uncovered (10-10) surface of hexagonal wurtzite-type ZnO, ordered monolayer of the carboxylic acid C7HF5O2 (R-COOH → RCOO* + H*, R = pentafluorophenyl, H* on a surface anion), surface density 3.98 molecules per nm², 2 in each cell by rev-vdW-DF2 (remark: this kind of calculation missed its lab check; such tilts were far too large) -> average tail tilt angle from the surface normal 10 °
clean Pd(111) single-crystal surface, ordered monolayer of the phosphonic acid C18H39O3P (R-PO(OH)2 → RPO3H* + ½ H2, R = octadecyl), surface density 4.36 molecules per nm², 2 in each cell by rev-vdW-DF2 (remark: this kind of calculation missed its lab check; r2SCAN+rVV10's magnetism here may be an artefact; such tilts were far too large; without spin, though the layer may be magnetic) -> average tail tilt angle from the surface normal 42 °
bare TiO2(110) in the rutile structure, ordered monolayer of the thiol C11H25NS (R-SH → RS* + H*, R = 11-aminoundecyl, H* on a surface anion), surface density 3.49 molecules per nm², 2 in each cell by rev-vdW-DF2 (remark: this kind of calculation missed its lab check; sensitive to the slab's thickness; such tilts were far too large; protons moved, so the layer isn't quite the equation's product) -> average tail tilt angle from the surface normal 55.5 °
bare AlN(10-10), ordered monolayer of the amine C8H19N (R-NH2 → RNH2*, R = octyl), 4.32 molecules per nm², 2 per cell by rev-vdW-DF2 (remark: this kind of calculation missed its lab check; such tilts were far too large; protons moved, so the layer isn't quite the equation's product) -> average tail tilt angle from the surface normal 39 °
unfunctionalized NiAl(110), ordered monolayer of the thiol C11H25NS (R-SH → RS* + ½ H2, R = 11-aminoundecyl), surface density 3.46 molecules per nm², 2 in each cell by rev-vdW-DF2 (remark: this kind of calculation missed its lab check; such tilts were far too large) -> average tail tilt angle from the surface normal 54.5 °
bare m-HfO2(001) surface, ordered monolayer of the thiol C6H5F9S (R-SH → RS* + H*, R = 1H,1H,2H,2H-perfluorohexyl, H* on a surface anion), surface density 2.53 molecules per nm², 2 in each cell by rev-vdW-DF2 (remark: this kind of calculation missed its lab check; such tilts were far too large) -> average tail tilt angle from the surface normal 54.5 °
clean W(110) single-crystal surface, ordered monolayer of C6H6O (R-OH → RO* + ½ H2, R = phenyl), surface density 4.04 molecules per nm², 2 in each cell by rev-vdW-DF2 (remark: this kind of calculation missed its lab check; such tilts were far too large; a ring has leant over, and binds through its carbons) -> average tail tilt angle from the surface normal 54 °
clean Al(111) single-crystal surface, ordered monolayer of the thiol C11H24OS (R-SH → RS* + ½ H2, R = 11-hydroxyundecyl), surface density 4.15 molecules per nm², 2 in each cell by rev-vdW-DF2 (remark: this kind of calculation missed its lab check; such tilts were far too large) -> average tail tilt angle from the surface normal 42.5 °
unfunctionalized RuAl(110), ordered monolayer of the carboxylic acid C9H18O2 (R-COOH → RCOO* + ½ H2, R = octyl), surface density 3.19 molecules per nm², 2 in each cell by rev-vdW-DF2 (remark: this kind of calculation missed its lab check; r2SCAN+rVV10's magnetism here may be an artefact; such tilts were far too large) -> average tail tilt angle from the surface normal 56.5 °
clean Nb(110) single-crystal surface, ordered monolayer of the phosphonic acid C6H7O3P (R-PO(OH)2 → RPO3H* + ½ H2, R = phenyl), surface density 5.21 molecules per nm², 2 in each cell by rev-vdW-DF2 (remark: this kind of calculation missed its lab check; such tilts were far too large; a packing that reacted further is lower, so the layer may not last) -> average tail tilt angle from the surface normal 17.5 °
clean Ir(111) single-crystal surface, ordered monolayer of the thiol C7H8S (R-SH → RS* + ½ H2, R = benzyl), surface density 3.93 molecules per nm², 2 in each cell by rev-vdW-DF2 (remark: this kind of calculation missed its lab check; such tilts were far too large) -> average tail tilt angle from the surface normal 42 °
adsorbate-free β-phase Ga2O3(010), ordered monolayer of the phosphonic acid C8H19O3P (R-PO(OH)2 → RPO3H* + H*, R = octyl, H* on a surface anion), surface density 2.91 molecules per nm², 2 in each cell by rev-vdW-DF2 (remark: this kind of calculation missed its lab check; such tilts were far too large; protons moved, so the layer isn't quite the equation's product; includes a rearrangement of the surface) -> average tail tilt angle from the surface normal 57.5 °
unfunctionalized TiC(100), ordered monolayer of the phosphonic acid C6H7O3P (R-PO(OH)2 → RPO3H* + ½ H2, R = phenyl), surface density 3.06 molecules per nm², 2 in each cell by rev-vdW-DF2 (remark: this kind of calculation missed its lab check; such tilts were far too large) -> average tail tilt angle from the surface normal 40.5 °
bare SnO2(110) in the rutile structure, ordered monolayer of the alcohol C8H18O (R-OH → RO* + H*, R = octyl, H* on a surface anion), surface density 3.11 molecules per nm², 2 in each cell by rev-vdW-DF2 (remark: this kind of calculation missed its lab check; sensitive to the slab's thickness; such tilts were far too large) -> average tail tilt angle from the surface normal 59.5 °
bare Au(111), ordered monolayer of the amine C4H11N (R-NH2 → RNH2*, R = butyl), 3.92 molecules per nm², 2 per cell by rev-vdW-DF2 (remark: this kind of calculation missed its lab check; such tilts were far too large; without the herringbone reconstruction; not every molecule is bonded to the surface) -> average tail tilt angle from the surface normal 63 °
unfunctionalized GaN(10-10), ordered monolayer of the phosphonic acid C4H11O3P (R-PO(OH)2 → RPO3H* + H*, R = butyl, H* on a surface anion), surface density 2.43 molecules per nm², 2 in each cell by rev-vdW-DF2 (remark: this kind of calculation missed its lab check; such tilts were far too large; protons moved, so the layer isn't quite the equation's product) -> average tail tilt angle from the surface normal 87.5 °
bare Pt(111), ordered monolayer of the phosphonic acid C7H9O3P (R-PO(OH)2 → RPO3H* + ½ H2, R = benzyl), 5 molecules per nm², 2 per cell by rev-vdW-DF2 (remark: this kind of calculation missed its lab check; such tilts were far too large) -> average tail tilt angle from the surface normal 26 °
bare (1-102) surface of α-Al2O3, ordered monolayer of the carboxylic acid C5H10O2 (R-COOH → RCOO* + H*, R = butyl, H* on a surface anion), surface density 2.74 molecules per nm², 2 in each cell by rev-vdW-DF2 (remark: this kind of calculation missed its lab check; such tilts were far too large) -> average tail tilt angle from the surface normal 73 °
clean h-La2O3(0001) surface, ordered monolayer of the alcohol C4H10O (R-OH → RO* + H*, R = butyl, H* on a surface anion), surface density 2.99 molecules per nm², 2 in each cell by rev-vdW-DF2 (remark: this kind of calculation missed its lab check; such tilts were far too large; includes a rearrangement of the surface) -> average tail tilt angle from the surface normal 67.5 °
clean Ag(111) single-crystal surface, ordered monolayer of the phosphonic acid C11H25O3P (R-PO(OH)2 → RPO3H* + ½ H2, R = undecyl), surface density 3.97 molecules per nm², 2 in each cell by rev-vdW-DF2 (remark: this kind of calculation missed its lab check; such tilts were far too large) -> average tail tilt angle from the surface normal 44 °
unfunctionalized RuO2(110), ordered monolayer of the carboxylic acid C19H38O2 (R-COOH → RCOO* + H*, R = octadecyl, H* on a surface anion), surface density 5.1 molecules per nm², 2 in each cell by rev-vdW-DF2 (remark: this kind of calculation missed its lab check; r2SCAN+rVV10's magnetism here may be an artefact; such tilts were far too large; not every molecule is bonded to the surface; protons moved, so the layer isn't quite the equation's product; without spin, though the layer may be magnetic) -> average tail tilt angle from the surface normal 35.5 °
Ge(111) with every atop Ge site capped by one H atom, ordered monolayer of the alkene C8H8 (Ge-H* + R-CH=CH2 → Ge-CH2CH2R*, R = phenyl), surface density 3.61 molecules per nm², 2 in each cell by rev-vdW-DF2 (remark: this kind of calculation missed its lab check; such tilts were far too large) -> average tail tilt angle from the surface normal 17 °
bare tetragonal SrTiO3(001), SrO-ended, ordered monolayer of the carboxylic acid C13H26O2 (R-COOH → RCOO* + H*, R = dodecyl, H* on a surface anion), surface density 4.95 molecules per nm², 3 in each cell by rev-vdW-DF2 (remark: this kind of calculation missed its lab check; such tilts were far too large; includes a rearrangement of the surface) -> average tail tilt angle from the surface normal 31.7 °
clean Re(0001) single-crystal surface, ordered monolayer of the amine C8H19N (R-NH2 → RNH2*, R = octyl), surface density 4.36 molecules per nm², 2 in each cell by rev-vdW-DF2 (remark: this kind of calculation missed its lab check; such tilts were far too large) -> average tail tilt angle from the surface normal 40 °